First-principles data

## individual aluminum adatom on the surface of monolayer 1T-SnS2, unreacted with the surface
HSE06+D3(BJ)//r2SCAN+rVV10 results
remark: the same calculation in r2SCAN+rVV10 missed its lab check; the intact adatom is only metastable; the program warned about an electronic state
−E_ads, relative to the free atom (positive for stable adsorption): 2.37 eV